Within PET-MAD-S 1.6 (machine-learned potential), Cs2KWF6 (Fm-3m) is found to have a lowest optical phonon at the zone centre (negative if imaginary) of -31.60 cm⁻¹. Rb2HfBr6 (I4/m) was studied in PET-OMat-S (machine-learned potential), where its lowest optical phonon at the zone centre (negative if imaginary) equals 13.87 cm⁻¹. CoGe (Pnma) (-3% biaxial strain in the (010) plane) was studied in PET-OMAD-S (machine-learned potential), where its lowest optical phonon at the zone centre (negative if imaginary) equals 101.7 cm⁻¹. CrCo2Zn (Fm-3m) was studied in PET-OMat-S (machine-learned potential), where its lowest optical phonon at the zone centre (negative if imaginary) equals 181.9 cm⁻¹.